Simulation summary

- a-InGaZnO$_{4}$, In atom (bonded to 6 O; 3.65 Å from the defect) at an O vacancy (charge 0; the missing O was bonded to 2 Ga and 1 Zn; nearest metals Ga at 1.3 Å, Zn at 1.9 Å, Ga at 2.5 Å, Ga at 3.1 Å and Zn at 3.4 Å): r2SCAN (remark: such values missed their lab check, which had only other elements; a learned potential made the glass) QCC C_Q for In-115 238 MHz, electric-field-gradient (EFG) asymmetry η 0.61